Computed values

According to HSE, MgMn₅O₈ (I4̄m2) has an energy of formation of -2.08 eV/atom.